Computed values

formula & space group & case & theory & remark & magnetic moment per atom [Bohr magnetons per atom] \\
\hline
MnFePt$_6$ intermetallic & Fm$\bar{3}$m, no. 225 & - & r2SCAN & not the ground state & 1.19 \\
ZrTiCu$_2$ intermetallic & P4/mmm, no. 123 & - & PBEsol & - & 0.01 \\
RhCo intermetallic & Amm2, no. 38 & (010)-oriented surface, thickness t = 7.4 Å & r2SCAN & - & 1.50 \\
Ti$_2$Cl$_3$Br$_3$ & R3, no. 146 & free-standing 2D crystal, 1L nanosheet & optB88-vdW & - & 0.25 \\
Fe$_3$Sn intermetallic & - & (0001)-oriented slab, thickness ~8 Å, Si replacing the outermost Sn atoms & PBEsol & - & 1.67 \\
Co$_2$FeAl intermetallic & P4/mmm, no. 123 & (110)-oriented surface, thickness t = 4.0 Å & PBE & - & 1.29 \\
In$_7$Mo intermetallic & Im$\bar{3}$m, no. 229 & - & PBE & not the ground state & 0.24 \\
V$_2$Cl$_3$Br$_3$ & - & free-standing 2D crystal & WC & - & 0.50 \\